{"formula": "Ba3Pt4Ga4", "sg": "Cmcm", "xc": "r2SCAN", "mean Bader charge on barium atoms [e]": 1.28, "mean Bader charge on platinum atoms [e]": -1.39, "mean Bader charge on gallium atoms [e]": 0.43}
{"formula": "NaAg3S2", "sg": "Fd-3m", "xc": "r2SCAN", "mean Bader charge on sodium atoms [e]": 0.86, "mean Bader charge on silver atoms [e]": 0.31, "mean Bader charge on sulfur atoms [e]": -0.89}
{"formula": "Ba4SrAu2O8", "sg": "I4/mmm", "xc": "r2SCAN", "mean Bader charge on barium atoms [e]": 1.54, "mean Bader charge on strontium atoms [e]": 1.64, "mean Bader charge on gold atoms [e]": 0.95, "mean Bader charge on oxygen atoms [e]": -1.21}
{"formula": "FeCoP2", "sg": "P21/m", "xc": "r2SCAN", "mean Bader charge on iron atoms [e]": 0.34, "mean Bader charge on cobalt atoms [e]": 0.23, "mean Bader charge on phosphorus atoms [e]": -0.29}
{"formula": "Y3Fe4Si4", "sg": "I-43m", "xc": "r2SCAN", "mean Bader charge on yttrium atoms [e]": 1.64, "mean Bader charge on iron atoms [e]": -0.32, "mean Bader charge on silicon atoms [e]": -0.90}
{"formula": "LaCuAu2", "sg": "C2/c", "xc": "r2SCAN", "mean Bader charge on lanthanum atoms [e]": 1.61, "mean Bader charge on copper atoms [e]": -0.09, "mean Bader charge on gold atoms [e]": -0.76}
{"formula": "Sr6Zn5Al", "sg": "Cmmm", "xc": "r2SCAN", "mean Bader charge on strontium atoms [e]": 1.24, "mean Bader charge on zinc atoms [e]": -1.19, "mean Bader charge on aluminum atoms [e]": -1.46}
{"formula": "La3Ni2Rh2Ge4", "sg": "Immm", "xc": "r2SCAN", "mean Bader charge on lanthanum atoms [e]": 1.54, "mean Bader charge on nickel atoms [e]": -0.62, "mean Bader charge on rhodium atoms [e]": -0.64, "mean Bader charge on germanium atoms [e]": -0.53}
{"formula": "Au3P11", "sg": "Cm", "xc": "r2SCAN", "mean Bader charge on gold atoms [e]": -0.11, "mean Bader charge on phosphorus atoms [e]": 0.03}
{"formula": "TiNi9As2", "sg": "P4/mmm", "xc": "r2SCAN", "mean Bader charge on titanium atoms [e]": 1.46, "mean Bader charge on nickel atoms [e]": -0.12, "mean Bader charge on arsenic atoms [e]": -0.20}
{"formula": "CrFeB", "sg": "Ima2", "xc": "r2SCAN", "mean Bader charge on chromium atoms [e]": 0.75, "mean Bader charge on iron atoms [e]": 0.08, "mean Bader charge on boron atoms [e]": -0.83}
{"formula": "ZrTaMn2Ir2Al2", "sg": "P-4m2", "xc": "r2SCAN", "mean Bader charge on zirconium atoms [e]": 1.49, "mean Bader charge on tantalum atoms [e]": 1.15, "mean Bader charge on manganese atoms [e]": 0.08, "mean Bader charge on iridium atoms [e]": -2.89, "mean Bader charge on aluminum atoms [e]": 1.49}
{"formula": "C14H14N2O", "sg": "P-1", "xc": "r2SCAN+rVV10", "mean Bader charge on carbon atoms [e]": 0.23, "mean Bader charge on hydrogen atoms [e]": 0.05, "mean Bader charge on oxygen atoms [e]": -1.24, "mean Bader charge on nitrogen atoms [e]": -1.31}
{"formula": "Ca5CuO6", "sg": "C2/m", "xc": "r2SCAN+U", "mean Bader charge on calcium atoms [e]": 1.52, "mean Bader charge on copper atoms [e]": 1.10, "mean Bader charge on oxygen atoms [e]": -1.45}
{"formula": "K3Mg2NiF9", "sg": "P-3m1", "xc": "r2SCAN+U", "mean Bader charge on potassium atoms [e]": 0.89, "mean Bader charge on magnesium atoms [e]": 1.79, "mean Bader charge on nickel atoms [e]": 1.50, "mean Bader charge on fluorine atoms [e]": -0.86}
{"formula": "KNaZrSe3", "sg": "C2/c", "xc": "r2SCAN+rVV10", "mean Bader charge on potassium atoms [e]": 0.84, "mean Bader charge on sodium atoms [e]": 0.85, "mean Bader charge on zirconium atoms [e]": 2.00, "mean Bader charge on selenium atoms [e]": -1.23}
{"formula": "FrNiTiOF5", "sg": "Imma", "xc": "r2SCAN+U", "mean Bader charge on francium atoms [e]": 0.96, "mean Bader charge on nickel atoms [e]": 1.52, "mean Bader charge on titanium atoms [e]": 2.50, "mean Bader charge on oxygen atoms [e]": -1.16, "mean Bader charge on fluorine atoms [e]": -0.76}
{"formula": "Tb2O2Te", "sg": "I4/mmm", "xc": "r2SCAN", "mean Bader charge on terbium atoms [e]": 2.07, "mean Bader charge on oxygen atoms [e]": -1.40, "mean Bader charge on tellurium atoms [e]": -1.35}
{"formula": "Cu5Zn7In", "sg": "Imm2", "xc": "r2SCAN", "mean Bader charge on copper atoms [e]": -0.22, "mean Bader charge on zinc atoms [e]": 0.10, "mean Bader charge on indium atoms [e]": 0.38}
{"formula": "WMoNi2P4", "sg": "P-6m2", "xc": "r2SCAN", "mean Bader charge on tungsten atoms [e]": 1.05, "mean Bader charge on molybdenum atoms [e]": 0.91, "mean Bader charge on nickel atoms [e]": 0.21, "mean Bader charge on phosphorus atoms [e]": -0.59}
{"formula": "La2MgRh3Sb4", "sg": "P-4m2", "xc": "r2SCAN", "mean Bader charge on lanthanum atoms [e]": 1.57, "mean Bader charge on magnesium atoms [e]": 1.57, "mean Bader charge on rhodium atoms [e]": -0.95, "mean Bader charge on antimony atoms [e]": -0.47}
{"formula": "Sc2FeAuC", "sg": "P4/mmm", "xc": "r2SCAN", "mean Bader charge on scandium atoms [e]": 1.69, "mean Bader charge on iron atoms [e]": 0.25, "mean Bader charge on gold atoms [e]": -1.74, "mean Bader charge on carbon atoms [e]": -1.89}
{"formula": "Mg5PdAl", "sg": "P4/mmm", "xc": "r2SCAN", "mean Bader charge on magnesium atoms [e]": 1.42, "mean Bader charge on palladium atoms [e]": -3.95, "mean Bader charge on aluminum atoms [e]": -3.14}
{"formula": "Sr2CaSbO6", "sg": "P21/c", "xc": "r2SCAN", "mean Bader charge on strontium atoms [e]": 1.63, "mean Bader charge on calcium atoms [e]": 1.58, "mean Bader charge on antimony atoms [e]": 3.05, "mean Bader charge on oxygen atoms [e]": -1.32}